Compound; Symmetry; Functional; Heat of formation [eV atom⁻¹]
Mg1 Mn7 O8; P4̄2m; r²SCAN+U; -2.1